Computed values

HfZr₂Ni (space group P4/mmm); SevenNet-0 (machine-learned potential); frequency of the lowest Γ-point optical mode (negative values denote imaginary frequencies): 66.47 1/cm